Simulation summary

ωB97M-V//ωB97X-D3(BJ) gives gaseous PtMe3(NH2) (name: amidotrimethylplatinum) a carbon 2p content of the orbital containing the added electron in the relaxed negative ion of 53 %, a platinum 5d content of the orbital containing the added electron in the relaxed negative ion of 23 %, a nitrogen 2p content of the orbital containing the added electron in the relaxed negative ion of 11 %, a carbon 2s content of the orbital containing the added electron in the relaxed negative ion of 6 % and a root-mean-square orbital radius r_rms of the excess electron (relaxed anion) of 2.0 angstrom.